DFT results

crystal; space group; system; theory; remark; result
AuIn2Ni2; P3m1, #156; Pt_Au center (6-fold site), sublattice concentration 1/6; hybrid DFT (HSE06); doubtful: it includes the strain energy of another functional's geometry; substitution energy -0.2 eV
Ge3La4; I-43d, #220; Vac_La (q = 0) center, 28-atom supercell, Ge-rich conditions; BLYP; doubtful: it includes the strain energy of another functional's geometry; E_f 1.1 eV
Ti4In2C; I41/amd; Nb substituting for Ti (13-fold site), 1 in 16; HSEsol; -; DOS near E_F (about ±0.4 eV) 0.514 states/eV per atom
Al3Cu2NiY3 (10-10); P-62m, #189; 18.0 Å slab; DFT-PBEsol; -; E_surf 1.6 J m⁻²
Ba2FeNbO6; Fm-3m; neutral Nb vacancy, 40-atom cell, from the pure elements; LAK; "not the ground state; doubtful: it includes the strain energy of another functional's geometry"; E_f 12.3 eV
Pb3SeTe2 (010); Pmmn, #59; 6.4 Å slab; DFT (r2SCAN); -; CBM depth below vacuum 3.1 eV
B3Ru2; P6_3/mmc, #194; Ag_Ru center, sublattice concentration 1/16; PET-OMat-S (machine-learned potential); -; substitution energy 4.0 eV
LaMgRhSi2 (100); I-4m2, #119; 4.1 Å slab; PET-OMat-S (machine-learned potential); -; E_surf 1.1 J m⁻²
Al3Ga2Zr; C2/c, #15; -; DFT-PBEsol; -; mean atomic volume 17 Å^3/atom
GeSi5Ta2Ti; C2, #5; -; v2-sregTM; -; DOS near E_F (about ±0.4 eV) 0.272 states/eV per atom
Br6CaSn2; C2/m, #12; Ag_Sn center, sublattice concentration 1/6; optB86b-vdW; doubtful: it includes the strain energy of another functional's geometry; substitution energy 1.8 eV
Cr2Rh3; I4/mmm, #139; -; r2SCAN-L; doubtful: it includes the strain energy of another functional's geometry; formation enthalpy 0.0 eV atom⁻¹